Q: What does DFT (r2SCAN) give for the 197Au Mössbauer spectrum of Ca5Au2In (I4/mcm)?
A: The Mössbauer quadrupole splitting of gold is -1.65 mm/s, the V_zz(Au) is -15.5 ×10²¹ V/m² and the η of the EFG at Au is 0.14.

Q: What does DFT (r2SCAN) give for BaH₂SiP₄O₁₄ (P1̄) (at 600 K)?
A: The κ_L at 100 nm grain size is 1.9 W m⁻¹ K⁻¹ and the anharmonic linewidth/frequency (heat-capacity-weighted, %) is 5.2.

Q: What does r2SCAN+rVV10 give for Rb₂HgPoS (P2₁/m)?
A: The V_zz(Hg) is 54.8 ×10²¹ V/m², the η of the EFG at Hg is 0.61, the size of the Hg NMR quadrupolar coupling C_Q is 512 MHz and the Hg NQR frequency ν_NQR (highest line) is 272 MHz.

Task: estimate the r2SCAN+rVV10 with HSE06 band edges result for the TiPtGe(110) (F4̄3m)/CsPbBr₃(110) (Pm3̄m) heterojunction (remark: this method missed its lab check).
Answer: conduction band offset (TiPtGe relative to CsPbBr₃) 0.27 eV

Task: estimate the r2SCAN+rVV10 result for Sn(100) on SiO2(001) (α-cristobalite structure) (remark: this method failed a lab check: a work of adhesion's change between two substrates).
Answer: ideal work of separation (W_sep) 0.16 J/m², W_adh (upper limit 2 × metal surface energy) 0.16 J/m² and wetting angle θ 137 degrees
In the lab, Sn on SiO2 shows a work of adhesion of 0.198 J/m² (1423 K, liquid metal, in high vacuum, sessile drop).

Q: What does r2SCAN+rVV10 with HSE06 band edges give for a film of Au(111) (Fm3̄m) on Cd₂GeAs₄(001) (Pnma) (remark: this method failed a lab check: a barrier's change between two metals on one substrate)?
A: The φ_Bn is 0.62 eV and the φ_Bp is 0.12 eV.

Task: estimate the DFT (r2SCAN) result for a film of VRh on α-Ga₂O₃(112̄0).
Answer: interfacial energy -1.05 J/m²

Q: What does r2SCAN+rVV10 give for Cmc21 ZrGeTe4(010) on P6322 SrTa4O11(11-20)?
A: The minimum interfacial distance is 2.31 Å and the interfacial dipole is 0.43 eV.

Q: What does r2SCAN + SOC give for Mn4GaSnC2 (P-6m2)?
A: The magnetocrystalline anisotropy K is 0.15 MJ/m³ and the anisotropy energy E_ani is 0.023 meV per magnetic atom.

Q: What does r2SCAN+rVV10 give for the 193Ir Mössbauer spectrum of IrSe2 (P-1)?
A: The Mössbauer quadrupole splitting of iridium is -3.27 mm/s, the V_zz(Ir) is -21.1 ×10²¹ V/m² and the η of the EFG at Ir is 0.18.

Task: estimate the r2SCAN + SOC result for MnNi₃Ga₂ (P4/mmm).
Answer: magnetocrystalline anisotropy K -0.50 MJ/m³ and anisotropy energy E_ani -0.22 meV per magnetic atom

Task: estimate the r2SCAN + SOC result for Fe₂Pd₉Ag (P4/mmm).
Answer: magnetocrystalline anisotropy K -0.43 MJ/m³ and anisotropy energy E_ani -0.24 meV per magnetic atom